Simulation summary

1. Al2CuTi2 (I4mm): vdW-DF3-opt1 density of states within about 0.2 eV of the Fermi level 0.669 states/eV per atom